Simulation summary

Q: What does r2SCAN give for Se substituting for P in YPt3P in Pm (1 in 6)?
A: The cell length a is 3.988 angstrom, the b is 3.990 angstrom, the unit cell dimension c is 5.524 angstrom, the avg. dopant–NN distance (5 neighbors) is 2.498 angstrom and the ΔV_atom/V_atom is 1.319 %.

Q: What does TM give for the point defect Cd_Ag (site 2 of 4) in Ag₉Ga₂Sn in P4/mmm (sublattice concentration 1/18) (remark: doubtful: the cell isn't fully relaxed)?
A: The electronic DOS in a window of about ±0.4 eV centered on the Fermi energy is 0.295 states/eV per atom.

Task: estimate the rev-vdW-DF2 result for Se₃S₅ in P1.
Answer: ρ 3.200 g/cm^3, ⟨d_NN⟩ 2.102 angstrom, cell length a 5.258 angstrom, b 6.754 angstrom, unit cell dimension c 6.786 angstrom and mean nearest-neighbour (NN) distance of selenium for a coordination number of 2 2.268 angstrom

Q: What does r2SCAN give for Sb substituting for Bi in Gd6FeBi2 in P-62m (1 in 6)?
A: The substitutional energy is -0.56 eV.

Q: What does SevenNet-l3i5 (machine-learned potential) give for the (100) surface of MgLa₂Y in I4̄m2 (thickness t = 7.4 Å)?
A: The surface energy σ is 0.43 J m⁻².

Task: estimate the HSE06 result for the (010) surface of SrScCuTe₃ in P2₁/m (thickness t = 6.3 Å).
Answer: ionisation energy 4.77 eV

Task: estimate the MACE-MPA-0 (machine-learned potential) result for the point defect Ta_Ge in kesterite Cu₂ZnGeS₄ (sublattice concentration 1/4).
Answer: substitutional energy -1.09 eV

Task: estimate the r2SCAN+D3(BJ) result for the point defect Sc_Bi (6-fold site) in BiO₂ in P1̄ (sublattice concentration 1/12).
Answer: substitutional energy -3.73 eV

Q: What does PET-OMAD-S (machine-learned potential) give for Ru₂Ir₂CuAl₃ in R3̄m?
A: The bulk modulus is 220 GPa.

Task: estimate the rVV10 result for a 2D sheet of PtTe₂ in C2/m (3 monolayers).
Answer: energy of cleavage 0.52 J m⁻²

Task: estimate the r2SCAN result for BaNiGe in Cmce.
Answer: cell length a 10.07 angstrom, b 7.745 angstrom, unit cell dimension c 7.746 angstrom, ρ 5.907 g/cm^3, ⟨d_NN⟩ 2.633 angstrom and smallest interatomic separation 2.270 angstrom

Q: What does PBEsol+DMFT give for Ru₃Pt₅Al₈ in Pm3̄m?
A: The largest persistent d-electron local moment in the paramagnet is 0.151 μ_B, the largest instantaneous d-electron local moment is 1.368 μ_B and the quasiparticle mass renormalisation is 1.094.

Task: estimate the PBEsol+DMFT result for Mn₂Fe₄Ni in R3̄m.
Answer: computed electronic band gap 0.00 eV

Q: What does BLYP give for the point defect Se_F (2-fold site) in BaYF₅ in C2/c (sublattice concentration 1/20)?
A: The total magnetic moment per cell is 1 μ_B and the largest local spin magnetic moment μ_spin is 0.775 μ_B.

Q: What does OFR2 give for the neutral point defect Ca_Bi in Ca₅Si₂Bi in Fmmm (32-site supercell, all Δμ = 0 relative to the elemental phases) (remark: doubtful: it includes the strain energy of another functional's geometry)?
A: The E_f is 4.23 eV.

Q: What does HSE06 give for the (110) surface of Co₃Cu₂Al₈ in Cmmm (thickness t = 19.6 Å)?
A: The computed electronic band gap is 0.00 eV.